r2SCAN+rVV10 gives Al2GeSb2 in Imm2, #44 a total magnetic moment per atom of 0.00 μ_B/atom.
r2SCAN gives Cu2Be2GeO5 in P1, #1 a total magnetic moment per atom of 0.00 μ_B/atom.
r2SCAN+U predicts that NiMn2WO6 in R3 has a total magnetic moment per atom of 0.00 μ_B/atom.
r2SCAN predicts that In2AlO4 in P63/mmc has a total magnetic moment per atom of 0.00 μ_B/atom.
r2SCAN predicts that ScMo2N3 in P-1, #2 has a total magnetic moment per atom of 0.00 μ_B/atom.
r2SCAN+U predicts that DyCrTeO6 in P-31c, #163 (remark: 4f moments left out) has a total magnetic moment per atom of 0.00 μ_B/atom.
r2SCAN predicts that Ag3B7O13Br in F-43c, #219 has a total magnetic moment per atom of 0.00 μ_B/atom.
r2SCAN predicts that NaAgF2 in P3m1, #156 has a total magnetic moment per atom of 0.00 μ_B/atom.